compound; system; theory; remark; result
hydroxylated (001) face of monoclinic-phase ZrO₂ with bridge-bonded OH at an areal density of 7.5 nm⁻²; "band of the O-H stretch of hydrogen-bonded OH bonded to two Zr (the higher in wavenumber of 2 such; 2 modes per cell) at the reacting site after the step O-H* + SiMe3(NMe2) → O-SiMe3* + HNMe2, 1.1 nm² cell"; rev-vdW-DF2; "such values missed their lab check in r2SCAN+rVV10; the product may have lower forms"; intensity-weighted average harmonic wavenumber 3260 cm-1
indium phosphide (InP); antisite P on the In sublattice complexed with O replacing P, charge +3, C3v symmetry, local vibrational mode: the highest of 5 found about its light atoms, mainly a stretch of P-O; RPBE at r²SCAN's lattice; -; harmonic vibrational frequency (64-site supercell, single k-point) 1023 cm-1
hexagonal lanthanum oxide; La vacancy complexed with Si replacing La, charge -2, C1 but nearly Cs symmetry, local vibrational mode: the 2nd highest of 5, mainly a stretch of O-Si; RPBE at r²SCAN's lattice; its lab check passed, but had no case like this; harm. freq. 803 cm-1
p(2×2) buckled-dimer reconstruction of clean Ge(100); "band of the antisymmetric C-H stretch of CH3 bonded to N (the higher in wavenumber of 2 such; 11 modes per cell) at the reacting site after the step Hf(NMe2)4 → Hf(NMe2)3* + NMe2*, 1.3 nm² cell"; r²SCAN+rVV10; the product may have lower forms; "intensity-weighted average harmonic wavenumber 3053 cm-1; anharmonicity-corrected wavenumber (Morse model) 2920 cm-1; harmonic frequency of the deuterated isotopologue (D replacing H) 2261 cm-1"
α-cristobalite SiO2(101) with 2.4 OSiMe3 and 2.4 OH per nm²; band of the O-H stretch of OH bonded to Si (one mode per cell) at the reacting site before the step O-H* + SiMe3(NMe2) → O-SiMe3* + HNMe2, 1.6 nm² cell; r²SCAN+rVV10; "such values missed their lab check in r2SCAN+rVV10; one of several forms of this termination"; "harm. freq. 3801 cm-1; anharmonicity-corrected wavenumber (Morse model) 3614 cm-1; harmonic frequency of the deuterated isotopologue (D replacing H) 2768 cm-1"
InGaZnO₄ (amorphous, surface OH: 6.9 nm⁻²); band of the O-H stretch of hydrogen-bonded OH bonded to Ga and In (one mode per cell) at the reacting site before the step O-SiH2(NHtBu)* + H2O → O-SiH2(OH)* + tBuNH2 (earlier: SiH2(NHtBu)2 binds at O-H and loses NHtBu as tBuNH2), 1.2 nm² cell; rev-vdW-DF2; "such values missed their lab check in r2SCAN+rVV10; one small patch, and a learned potential made the glass"; harm. freq. 3005 cm-1
Si₀.₅Ge₀.₅(100) with every dimer's Si capped by OH and its Ge by H, the OH groups on alternate sides of the row; band of the antisymmetric deformation of CH3 bonded to N (12 modes per cell) at the reacting site after the step O-H* + Hf(NMe2)4 → O-Hf(NMe2)3* + HNMe2, 1.2 nm² cell; rev-vdW-DF2; "one random arrangement of the alloy; the product may have lower forms"; intensity-weighted average harmonic wavenumber 1432 cm-1
H/Si(100)-(2×1) at 1 ML coverage (one H on each dimerized Si); band of the antisymmetric C-H stretch of CH3 bonded to C (12 modes per cell) at the reacting site after the step Si-H* + Mo(NtBu)2(NMe2)2 → Si-Mo(NtBu)2(NMe2)* + HNMe2, 1.2 nm² cell; r²SCAN+rVV10; the product may have lower forms; "intensity-weighted average harmonic wavenumber 3099 cm-1; anharmonicity-corrected wavenumber (Morse model) 2972 cm-1; harmonic frequency of the deuterated isotopologue (D replacing H) 2295 cm-1"
aluminum nitride (AlN); native N interstitial complexed with Y replacing Al, charge -1, Cs symmetry, local vibrational mode: the highest of 2; r2SCAN meta-GGA; -; "harm. freq. 1142 cm-1; harmonic frequency ω with nitrogen-15 substituted for the defect's nitrogen-14 atom 1126 cm-1; harmonic wavenumber ν̃ with one nitrogen-14 atom 1.49 Å from the defect's nitrogen replaced by nitrogen-15 1126 cm-1"
clean monoclinic HfO₂(1̄11) surface; "band of the antisymmetric N-C stretch of CH3 bonded to N (mixed with the rock of CH3 bonded to N; one mode per cell) at the reacting site after the step SiMe3(NMe2) → SiMe3* + NMe2*, 1.3 nm² cell"; r²SCAN+rVV10; "such values missed their lab check in r2SCAN+rVV10; the product may have lower forms"; "harm. freq. 1041 cm-1; harmonic frequency of the deuterated isotopologue (D replacing H) 819 cm-1"
β-Si3N4(0001) with 6.0 NH2 and 6.0 NH per nm²; "band of the rock of NH2 bonded to Si (mixed with the Si-N stretch of NH bonded to Hf and Si; the lower in wavenumber of 2 such; one mode per cell) at the reacting site after the step N-H* + HfCp(NMe2)3 → N-Hf(C5H5)(NMe2)2* + HNMe2, 1.5 nm² cell"; r²SCAN+rVV10; "such values missed their lab check in r2SCAN+rVV10; the product may have lower forms"; harm. freq. 878 cm-1
zinc telluride (ZnTe); H interstitial complexed with a Zn vacancy, charge -1, C3v symmetry, local vibrational mode: the 2nd highest of 2, a bend or wag of H across its bond to Te, 2-fold degenerate; PBEsol at r²SCAN's lattice; -; harmonic vibrational frequency (64-site supercell, single k-point) 401 cm-1